[DFT-r2SCAN] GaP (gallium monophosphide), As substitutional on Ga, charge 0 (remark: such values missed their lab check, which had only other elements): phosphorus 2p initial-state chemical shift in binding energy, referenced to the perfect lattice and averaged over the 3 atoms in the lower-valued of 2 distinct sets lying 2.5 Å from the centre of the defect = 0.05 eV, P 2p BE(defective) − BE(pristine), initial state only, single atom, higher-valued of 2 kinds of site at 2.5 Å from the defect centre = 0.30 eV, Ga 2p ΔBE (initial state, defective minus perfect crystal, 3-atom average at 3.8 Å from the defect center) = 0.01 eV, gallium 2p initial-state chemical shift in binding energy, referenced to the perfect lattice and averaged over the 5 atoms in the lower-valued of 2 distinct sets lying 3.9 Å from the centre of the defect = -0.04 eV, gallium 2p initial-state chemical shift in binding energy, referenced to the perfect lattice and averaged over the 3 atoms in the higher-valued of 2 distinct sets lying 3.9 Å from the centre of the defect = 0.06 eV
[DFT-r2SCAN] zinc-blende InP (space group F-43m), B on In's site, charge 0 (remark: such values missed their lab check, which had only other elements; one k-point can split like atoms by about 0.3 eV): P 2p ΔBE (initial state, defective minus perfect crystal, 4-atom average at 2.1 Å from the defect center) = 0.37 eV, In 3d ΔBE (initial state, defective minus perfect crystal, 11-atom average at 4.0 Å from the defect center) = 0.10 eV